DFT results

compound & symmetry & case & method & result \\
\hline
TiAl$_7$ & Fm$\bar{3}$m, No. 225 & - & PET-OMat-S (machine-learned potential) & mean atomic volume 16.2 Å3/atom \\
NbSiSe & P4/nmm, No. 129 & (001) biaxial strain, ε = +0.8% & HSE06+D3(BJ) & calculated band-gap energy 0.00 eV \\